Computed values

Formula & Case & Method & Remark & F 1s core ionization energy (relative to the vacuum level of the surface with no adsorbate, calibrated using one experimental peak) [eV] \\
\hline
fluorinated (-111) surface of monoclinic HfO2 with 18.3 F atoms per nm² & surface F atom (bonded to Hf, and to Zr of the adsorbate; level with the adsorbate-free surface's top heavy atom) beside intact adsorbed ZrCp(NMe2)3, coverage 0.76 per nm² & HSE06 ΔSCF on r²SCAN+rVV10 geometries & its lab check passed, but had no case like this; the surface is metastable, as it has a lower form; partly dissociated, with a bond stretched by over 18%; a bond of the surface opens & 692.16 \\